First-principles data

Within GGA-PBEsol, ScCu2InO4 (space group C2/m, #12) (-1.5% biaxial strain in the (010) plane) is found to have a volume of 13.0 Å³/atom. Ti2CN (space group Pmmn, #59) (+1.6% uniaxial strain along [010]) was studied in r²SCAN, where its volume equals 9.9 Å³/atom.